We ran r²SCAN shifted to the HSE06 gap on RuP3O9 (No. 2) and found that its zero-frequency electronic refractive index is 1.64, its electronic dielectric constant is 2.70, its real part of the complex refractive index at 589 nm is 1.67, its double refraction at long wavelengths is 0.072, its birefringence at 589 nm is 0.085 and its direct absorption onset at α = 1 μm⁻¹ is 2.83 eV.